We ran r2SCAN+rVV10 on a Ti atom (in Br3Ti; bonded to 3 Br, and to 4 Si and 3 Co of the surface) of reacted TiBr4 (split into Br3Ti (on Co and Si) and Br (on Co and Si)) on bare CoSi2(111), ending in a Si-Co-Si trilayer (coverage 0.91 per nm²) (remark: other products may be lower) and found that its shortest bond length Ti-Br is 2.40 Å, its longest bond length Ti-Br is 2.67 Å, its shortest bond length Ti-Si (to the surface) is 2.56 Å, its longest bond length Ti-Si (to the surface) is 2.83 Å, its shortest bond length Ti-Co (to the surface) is 2.72 Å and its longest bond length Ti-Co (to the surface) is 3.05 Å.

We ran HSE06 on a pair made of a La substitutional on Hf and a Zr substitutional on Hf (La_Hf–Zr_Hf) in m-hafnium dioxide (charge +2, spin 3/2, about C1 symmetry, nucleus: O with 1 O at 2.10 Å and 4 Hf at 2.20 to 2.45 Å, 8.04 Å from the atom with the most spin) and found that its isotropic ¹⁷O hyperfine coupling a is -25.0 MHz, its axial ¹⁷O hyperfine coupling b (A∥ = a + 2b) is -24.3 MHz, its quadrupole coupling eQVzz/h of ¹⁷O is -7.16 MHz, its field-gradient asymmetry η is 0.06, its net spin on the atom (in its Voronoi cell) is 0.448 electrons and its net s spin on the atom (in its PAW sphere) is 0.012 electrons.